SiH4 in I-43m, -2.4% biaxial strain in the (111) plane, other dimensions held by optPBE-vdW => calculated minimum direct band gap 6.958 eV
ZnSn$_{4}$Se$_{2}$Te$_{3}$ in R3m, #160 by GW (G0W0 from r2SCAN) => calculated minimum direct band gap 0.839 eV
Sr$_{3}$Sc$_{3}$Ge$_{2}$NbO$_{14}$ in P321, #150 by HSE => calculated minimum direct band gap 5.633 eV
Y4N2STe2 in C2/m, +0.8% uniaxial strain along [001] by HSE => calculated minimum direct band gap 1.779 eV, energy relative to the unstrained structure 0.195 meV per atom, longitudinal stress in uniaxial tension (+) or compression (−) 0.381 GPa
C3H5N5 in P21/c, at 1 GPa by HSE06+D3(BJ) => calculated minimum direct band gap 4.974 eV
Cd$_{4}$MgSSe$_{4}$ in R3m, #160 by GGA-PBEsol => calculated minimum direct band gap 0.733 eV
BiAs$_{5}$Se$_{6}$Te$_{3}$ in P3m1, #156, at the lattice parameters of BiSb$_{5}$Se$_{6}$Te$_{3}$ by HSE06+D3 => calculated minimum direct band gap 0.613 eV
C$_{16}$H$_{8}$N$_{2}$ in P$\bar{1}$, #2, external pressure of 2 GPa by r2SCAN+D4 => calculated minimum direct band gap 1.420 eV
Ge$_{2}$Bi$_{2}$Te$_{5}$ in Cm, #8, (100) in-plane biaxial strain of +1.6% by DFT-LDA => calculated minimum direct band gap 0.299 eV
Y2ScBiS6 in C2/m, on the lattice of Y2LuScS6 by HSE => calculated minimum direct band gap 1.169 eV
Au$_{2}$MgSiSe$_{4}$ in I$\bar{4}$2m, #121 by r2SCAN0 => calculated minimum direct band gap 1.763 eV
C$_{22}$H$_{12}$O$_{4}$ in P$\bar{1}$, #2 by DFT-LDA => calculated minimum direct band gap 1.894 eV